DFT results

According to r²SCAN, La3MnWO6S3 in P63/m (remark: has imaginary modes; may be too low, without LO-TO splitting) has a highest phonon frequency of 770 cm-1.

At the r²SCAN+U level, MnMoO3(SeO3)·H2O in P-1 shows a highest phonon frequency of 3533 cm-1, a highest longitudinal phonon frequency at gamma of 3533 cm-1, a mean phonon frequency of 585 cm-1, a Debye temperature of the mean phonon frequency of 1122 K, a widest phonon gap of 1814 cm-1 and a zero point energy of 108.8 meV/atom.

At the r²SCAN+rVV10 level, GeSb2Te4 in R3m (remark: may be too low, without LO-TO splitting) shows a highest phonon frequency of 183 cm-1.

According to r²SCAN, Mn(N2H4)(SO4) in Pccn has a highest phonon frequency of 3504 cm-1, a highest longitudinal phonon frequency at gamma of 3504 cm-1, a mean phonon frequency of 941 cm-1, a Debye temperature of the mean phonon frequency of 1805 K, a widest phonon gap of 1724 cm-1 and a zero point energy of 175.0 meV/atom.

According to r²SCAN, B2 ErZn in Pm-3m, #221 has a highest phonon frequency of 147 cm-1, a mean phonon frequency of 101 cm-1, a Debye temperature of the mean phonon frequency of 193 K, a widest phonon gap of 0 cm-1, a zero point energy of 18.7 meV/atom and an isochoric specific heat at 298 K of 0.210 J/(g K).

According to r²SCAN, AgBS<sub>2</sub> in P2<sub>1</sub>, #4 has a highest phonon frequency of 919 cm-1, a highest longitudinal phonon frequency at gamma of 919 cm-1, a mean phonon frequency of 304 cm-1, a Debye temperature of the mean phonon frequency of 584 K, a widest phonon gap of 224 cm-1 and a zero point energy of 56.6 meV/atom.

At the r²SCAN level, cryolite-type trisodium hexahydroaluminate shows a highest phonon frequency of 1590 cm-1, a mean phonon frequency of 653 cm-1, a Debye temperature of the mean phonon frequency of 1253 K, a widest phonon gap of 152 cm-1, a zero point energy of 121.5 meV/atom and an isochoric specific heat at 298 K of 1.32 J/(g K).

At the r²SCAN+rVV10 level, BaY2Te4 in Cmcm shows a highest phonon frequency of 206 cm-1, a highest longitudinal phonon frequency at gamma of 206 cm-1, a mean phonon frequency of 102 cm-1, a Debye temperature of the mean phonon frequency of 196 K, a widest phonon gap of 0 cm-1 and a zero point energy of 19.0 meV/atom.

At the r²SCAN+U level, namansilite (NaMnSi<sub>2</sub>O<sub>6</sub>) shows a highest phonon frequency of 1127 cm-1, a highest longitudinal phonon frequency at gamma of 1127 cm-1, a mean phonon frequency of 472 cm-1, a Debye temperature of the mean phonon frequency of 905 K, a widest phonon gap of 95 cm-1 and a zero point energy of 87.7 meV/atom.

At the r²SCAN level, Ba<sub>3</sub>BP<sub>3</sub>O<sub>12</sub> in Ibca, #73 shows a highest phonon frequency of 1191 cm-1, a highest longitudinal phonon frequency at gamma of 1191 cm-1, a mean phonon frequency of 482 cm-1, a Debye temperature of the mean phonon frequency of 925 K, a widest phonon gap of 168 cm-1 and a zero point energy of 89.7 meV/atom.

According to r²SCAN+rVV10, suredaite (PbSnS<sub>3</sub>) has a highest phonon frequency of 324 cm-1, a mean phonon frequency of 178 cm-1, a Debye temperature of the mean phonon frequency of 341 K, a widest phonon gap of 8 cm-1, a zero point energy of 33.1 meV/atom and an isochoric specific heat at 298 K of 0.274 J/(g K).

At the r²SCAN+rVV10 level, cadmium(II) bromide in R-3m, #166 shows a highest phonon frequency of 185 cm-1, a mean phonon frequency of 104 cm-1, a Debye temperature of the mean phonon frequency of 199 K, a widest phonon gap of 0 cm-1, a zero point energy of 19.3 meV/atom and an isochoric specific heat at 298 K of 0.268 J/(g K).